Computed values

trigonal Mo$_4$V$_2$C$_3$ in P31m, #157 was studied in HSE06 (remark: without LO-TO splitting), where its ω$_{max}$(Γ) equals 731 cm⁻¹.
Within r2SCAN, silver copper vanadium oxide (AgCuV₂O₄) in P-6m2, No. 187 (remark: doubtful; without LO-TO splitting) is found to have an ω$_{max}$(Γ) of 695 cm⁻¹.
Within LDA, tetragonal MgCd$_2$HgTe$_4$ in P-42m, #111 (at a pressure of 3 GPa) (remark: without LO-TO splitting) is found to have an ω$_{max}$(Γ) of 287 cm⁻¹.
Within rVV10, ottemannite tin sesquisulfide ((001)-plane biaxial strain: -1.5%) (remark: without LO-TO splitting) is found to have an ω$_{max}$(Γ) of 296 cm⁻¹.
Sr4Zn in Pm-3m was studied in PBEsol (remark: without LO-TO splitting), where its ω$_{max}$(Γ) equals 156 cm⁻¹.
Within r2SCAN, tetragonal CaAu$_2$Si$_2$ in I4/mmm, #139 (remark: without LO-TO splitting) is found to have an ω$_{max}$(Γ) of 445 cm⁻¹.
Within PBEsol, orthorhombic In$_4$AlP$_4$As in Imm2, #44 (remark: without LO-TO splitting) is found to have an ω$_{max}$(Γ) of 388 cm⁻¹.
Within r2SCAN, orthorhombic Zr$_4$CN in Cmmm, #65 (ε$_{biax}$ = +2% in the (010) plane, all other strains zero) (remark: without LO-TO splitting) is found to have an ω$_{max}$(Γ) of 564 cm⁻¹.
Within EAM (force field), Pt5Al3 in Cmmm (remark: doubtful: it relaxed to a cell whose proportions differ from the given one's by over 8%; without LO-TO splitting) is found to have an ω$_{max}$(Γ) of 299 cm⁻¹.
trigonal HfWS$_2$Te$_2$ in P3m1, #156 was studied in rVV10 (remark: without LO-TO splitting), where its ω$_{max}$(Γ) equals 346 cm⁻¹.
Within SevenNet-0 (machine-learned potential), tetragonal CsKIn$_2$Pb$_2$ in P4mm, #99 (remark: without LO-TO splitting) is found to have an ω$_{max}$(Γ) of 96 cm⁻¹.
tetragonal BaIn$_2$Ga$_2$ in I4/mmm, #139 ((110)-plane biaxial strain: +3.6%) was studied in PET-MAD-S 1.6 (machine-learned potential) (remark: without LO-TO splitting), where its ω$_{max}$(Γ) equals 175 cm⁻¹.
orthorhombic Ba$_3$SnS$_4$ in Pmm2, #25 (at a pressure of 2 GPa) was studied in PBEsol (remark: without LO-TO splitting), where its ω$_{max}$(Γ) equals 265 cm⁻¹.
rhombohedral VCrO$_2$ in R-3m, #166 (with the lattice vectors of VMoO$_2$) was studied in PBEsol (remark: without LO-TO splitting), where its ω$_{max}$(Γ) equals 602 cm⁻¹.
trigonal Rh$_2$In$_3$ in P-3m1, #164 (uniaxial [0001] strain of -2.4%) was studied in PET-OMat-S (machine-learned potential) (remark: without LO-TO splitting), where its ω$_{max}$(Γ) equals 212 cm⁻¹.
chalcopyrite ZnSnN2 in I-42d was studied in PBEsol (remark: without LO-TO splitting), where its ω$_{max}$(Γ) equals 640 cm⁻¹.
monoclinic AgGaSTe in Cc, #9 was studied in r2SCAN (remark: without LO-TO splitting), where its ω$_{max}$(Γ) equals 326 cm⁻¹.
trigonal VSi$_2$C$_3$ in P3m1, #156 was studied in HSE06 (remark: without LO-TO splitting), where its ω$_{max}$(Γ) equals 827 cm⁻¹.
monoclinic BaCu$_2$SiTe$_3$Se in Cm, #8 was studied in SevenNet-l3i5 (machine-learned potential) (remark: without LO-TO splitting), where its ω$_{max}$(Γ) equals 359 cm⁻¹.
rhombohedral CsKLiBi in R3m, #160 was studied in PET-OMat-S (machine-learned potential) (remark: without LO-TO splitting), where its ω$_{max}$(Γ) equals 222 cm⁻¹.
Within r2SCAN, trigonal Li$_2$GeF$_6$ (lithium hexafluorogermanate) in P-31m, #162 (with the lattice vectors of Li$_2$SnF$_6$) (remark: without LO-TO splitting) is found to have an ω$_{max}$(Γ) of 586 cm⁻¹.
YGaH6 in R-3m was studied in r2SCAN (remark: without LO-TO splitting), where its ω$_{max}$(Γ) equals 1637 cm⁻¹.
Within r2SCAN, rhombohedral In$_2$Ga$_3$As$_4$Sb in R3m, #160 ((0001)-plane biaxial strain: +1%) (remark: without LO-TO splitting) is found to have an ω$_{max}$(Γ) of 252 cm⁻¹.
rhombohedral AuInSe$_2$ in R-3m, #166 was studied in PET-OMat-S (machine-learned potential) (remark: without LO-TO splitting), where its ω$_{max}$(Γ) equals 241 cm⁻¹.
Pb5CdSe3Te3 in P3m1 was studied in PET-MAD-S 1.6 (machine-learned potential) (remark: without LO-TO splitting), where its ω$_{max}$(Γ) equals 144 cm⁻¹.
hexagonal Sc$_3$IrGa$_2$Al$_3$ in P-62m, #189 was studied in PET-OMat-S (machine-learned potential) (remark: without LO-TO splitting), where its ω$_{max}$(Γ) equals 359 cm⁻¹.
Within HISS, cubic MgLaCu$_2$ in Fm-3m, #225 (remark: without LO-TO splitting) is found to have an ω$_{max}$(Γ) of 196 cm⁻¹.
Within r2SCAN, monoclinic Ga$_2$Al$_4$PNAs$_4$ in Cm, #8 (sheared by +3% between the [001] and [010] axes) (remark: without LO-TO splitting) is found to have an ω$_{max}$(Γ) of 617 cm⁻¹.
Within HSE03, orthorhombic Y$_3$GaSe$_2$ in Immm, #71 (remark: without LO-TO splitting) is found to have an ω$_{max}$(Γ) of 208 cm⁻¹.
HfZrO4 in Pmn21 was studied in r2SCAN (remark: without LO-TO splitting), where its ω$_{max}$(Γ) equals 699 cm⁻¹.
trigonal Ta$_4$NbCN$_4$ in P3m1, #156 was studied in PBEsol (remark: without LO-TO splitting), where its ω$_{max}$(Γ) equals 692 cm⁻¹.
Within r2SCAN, cubic ZrIrZnIn in F-43m, #216 (uniaxial [110] strain of +1%) (remark: without LO-TO splitting) is found to have an ω$_{max}$(Γ) of 197 cm⁻¹.